Computed values

| crystal | space group | case | functional | remark | result |
|---|---|---|---|---|---|
| ordered TaWS0.5Se3.5 | Pm | Sc-on-W substitution (Sc(W)) (next to 2 S and 4 Se), 1 in 8 | r2SCAN+rVV10 | - | cell length a 5.863 Å; b 3.393 Å; c 12.91 Å; average nearest-neighbor distance at the 6-coordinate dopant site 2.639 Å; change in cell volume per atom 1.540 % |
| As1 O1 Y1 | Imm2 | (100) surface, 9.8 Å film | BLYP | doubtful: the cell's symmetry or starting geometry may have kept it from a lower structure | work function φ 3.60 eV |
| Pb1 Se2 Sr1 | P4/mmm | In-on-Pb substitution (In(Pb)), 1 in 8 | DFT-PBEsol | doubtful | total magnetic moment per cell 0.494 μB; largest on-site spin moment 0.115 μB |
| Cu1 Ir8 | I4/mmm | (100) surface, 16.2 Å film | HISS | - | work function φ 4.68 eV |
| Cu1 Mg1 Sb1 | P63mc | (10-10) surface, 15.0 Å film | r2SCAN+SOC | doubtful: it includes the strain energy of another functional's geometry | surface energy per unit area 0.95 J m-2 |
| LaSeF | P63/mmc | (11-20) surface, 6.3 Å film | DFT (r2SCAN) | - | IP 4.82 eV |
| ordered Ba0.5Sr1.5CuSi2O7 | Cm | - | r2SCAN0 | - | computed energy band gap 5.32 eV |
| Pd1 V8 | I4/mmm | - | DFT-PBEsol | - | average volume per atom 13.1 Å3/atom |